Calculated properties

We ran PBEsol+DMFT at 600 K with a fixed double counting, paramagnetic on Ti₃CrCo₄Si₄ (Pm, no. 6) (double counting: fixed, bands: pbesol, kelvin: 600) and found that its paramagnetic DMFT band gap is 0.0 eV, its correlation-induced mass enhancement calculated with DMFT is 1.97, its DMFT electronic specific heat coefficient per formula unit is 55.4 mJ/(mol K²), its long-time local moment from DMFT is 1.79 Bohr magnetons and its equal-time local moment from DMFT is 2.65 Bohr magnetons.
We ran r²SCAN+DMFT at 600 K with a fixed double counting, paramagnetic on Pd₃Ge₂ (Cmcm, no. 63) and found that its paramagnetic DMFT band gap is 0.0 eV, its correlation-induced mass enhancement calculated with DMFT is 1.02, its DMFT electronic specific heat coefficient per formula unit is 3.1 mJ/(mol K²), its maximum instantaneous local moment along a single axis (DMFT) is 0.75 Bohr magnetons and its max. long-lived local moment mz (DMFT, PM phase) is 0.02 Bohr magnetons.
We ran r²SCAN+DMFT at 600 K with a fixed double counting, paramagnetic on ScCoPdSn (P4/nmm, no. 129) (double counting: fixed, bands: r2scan, kelvin: 600) and found that its paramagnetic DMFT band gap is 0.0 eV, its max. long-lived local moment mz (DMFT, PM phase) is 0.56 Bohr magnetons and its maximum instantaneous local moment along a single axis (DMFT) is 1.42 Bohr magnetons.
When Sr₇Al₂Cr₂Ti₄Si₂O₁₇ (I4/mmm, no. 139) (double counting: following, bands: pbesol, kelvin: 600) is calculated with PBEsol+DMFT at 600 K, paramagnetic, the paramagnetic DMFT band gap is 0.0 eV, the long-time local moment from DMFT is 2.79 Bohr magnetons and the equal-time local moment from DMFT is 3.26 Bohr magnetons.
We ran r²SCAN+DMFT at 600 K with a fixed double counting, paramagnetic on Mn2NbAl (Fm-3m) (double counting: fixed, bands: r2scan, kelvin: 600) and found that its paramagnetic DMFT band gap is 0.0 eV, its max. long-lived local moment mz (DMFT, PM phase) is 1.19 Bohr magnetons and its maximum instantaneous local moment along a single axis (DMFT) is 2.26 Bohr magnetons.
When HfMoCo₅ZnGa₂ (C2/m, no. 12) (double counting: fixed, bands: pbesol, kelvin: 600) is calculated with PBEsol+DMFT at 600 K with a fixed double counting, paramagnetic, the paramagnetic DMFT band gap is 0.0 eV, the correlation-induced mass enhancement calculated with DMFT is 1.72, the DMFT electronic specific heat coefficient per formula unit is 48.1 mJ/(mol K²), the max. long-lived local moment mz (DMFT, PM phase) is 0.42 Bohr magnetons and the maximum instantaneous local moment along a single axis (DMFT) is 1.73 Bohr magnetons.
We ran PBEsol+DMFT at 600 K, paramagnetic on Ti₃CrAl₂N₂ (P6₃/mmc, no. 194) (double counting: following, bands: pbesol, kelvin: 600) and found that its paramagnetic DMFT band gap is 0.0 eV, its long-time local moment from DMFT is 1.96 Bohr magnetons and its equal-time local moment from DMFT is 2.72 Bohr magnetons.
When MnAlB (Cmcm, no. 63) (double counting: fixed, bands: r2scan, kelvin: 600) is calculated with r²SCAN+DMFT at 600 K with a fixed double counting, paramagnetic, the paramagnetic DMFT band gap is 0.0 eV, the max. long-lived local moment mz (DMFT, PM phase) is 0.87 Bohr magnetons and the maximum instantaneous local moment along a single axis (DMFT) is 2.03 Bohr magnetons.
We ran r²SCAN+DMFT at 600 K with a fixed double counting, paramagnetic on ZrNbFe₂Ru₂Sn₂ (P4̄m2, no. 115) (double counting: fixed, bands: r2scan, kelvin: 600) and found that its paramagnetic DMFT band gap is 0.0 eV, its max. long-lived local moment mz (DMFT, PM phase) is 0.77 Bohr magnetons and its maximum instantaneous local moment along a single axis (DMFT) is 1.80 Bohr magnetons.
When NiNb3S6 (P6322) is measured, the band gap is 0 eV (metallic, no gap). We ran PBEsol+DMFT at 600 K with a fixed double counting, paramagnetic on NiNb₃S₆ (P6₃22, no. 182) (double counting: fixed, bands: pbesol, kelvin: 600) and found that its paramagnetic DMFT band gap is 0.0 eV, its correlation-induced mass enhancement calculated with DMFT is 1.66, its DMFT electronic specific heat coefficient per formula unit is 42.7 mJ/(mol K²), its max. long-lived local moment mz (DMFT, PM phase) is 0.62 Bohr magnetons and its maximum instantaneous local moment along a single axis (DMFT) is 1.68 Bohr magnetons.
When Co₆Al₁₉ (C2/m, no. 12) is calculated with PBEsol+DMFT at 600 K with a fixed double counting, paramagnetic, the paramagnetic DMFT band gap is 0.0 eV, the correlation-induced mass enhancement calculated with DMFT is 1.13, the DMFT electronic specific heat coefficient per formula unit is 18.9 mJ/(mol K²), the maximum instantaneous local moment along a single axis (DMFT) is 1.33 Bohr magnetons and the max. long-lived local moment mz (DMFT, PM phase) is 0.06 Bohr magnetons.
When Lu₂Fe₃Ru (P6₃/mmc, no. 194) (double counting: fixed, kelvin: 600) is calculated with PBEsol+DMFT at 600 K with a fixed double counting, paramagnetic, the paramagnetic DMFT band gap is 0.0 eV, the correlation-induced mass enhancement calculated with DMFT is 2.20, the DMFT electronic specific heat coefficient per formula unit is 62.8 mJ/(mol K²), the max. long-lived local moment mz (DMFT, PM phase) is 1.00 Bohr magnetons and the maximum instantaneous local moment along a single axis (DMFT) is 2.06 Bohr magnetons.
We ran r²SCAN+DMFT at 600 K with a fixed double counting, paramagnetic on Ni₂Mo₆N₉ (P6₃/mcm, no. 193) (double counting: fixed, bands: r2scan, kelvin: 600) and found that its paramagnetic DMFT band gap is 0.0 eV, its max. long-lived local moment mz (DMFT, PM phase) is 1.13 Bohr magnetons and its maximum instantaneous local moment along a single axis (DMFT) is 1.68 Bohr magnetons.
We ran r²SCAN+DMFT at 600 K with a fixed double counting, paramagnetic on Co₂PdAl₄ (I4/mmm, no. 139) (double counting: fixed, kelvin: 600) and found that its paramagnetic DMFT band gap is 0.0 eV and its max. long-lived local moment mz (DMFT, PM phase) is 0.22 Bohr magnetons.
When CuFe₃O₆ (Ia3̄, no. 206) (double counting: following, kelvin: 600) is calculated with PBEsol+DMFT at 600 K, paramagnetic, the paramagnetic DMFT band gap is 0.0 eV, the max. long-lived local moment mz (DMFT, PM phase) is 4.51 Bohr magnetons and the maximum instantaneous local moment along a single axis (DMFT) is 4.57 Bohr magnetons.
When Mo2MnB2 (P4/mbm) (j: 0.66, double counting: fixed, bands: r2scan, kelvin: 600) is calculated with r²SCAN+DMFT at 600 K with J = 0.66 eV and a fixed double counting, paramagnetic, the paramagnetic DMFT band gap is 0.0 eV, the max. long-lived local moment mz (DMFT, PM phase) is 1.41 Bohr magnetons and the maximum instantaneous local moment along a single axis (DMFT) is 2.25 Bohr magnetons.